First-principles data

r²SCAN run on A-type La2O3, Co_La finished: μ_Co in the PAW sphere at defect charge state q = -2 = 1.96 μB, μ_Co in the PAW sphere at defect charge state q = -3 = 1.40 μB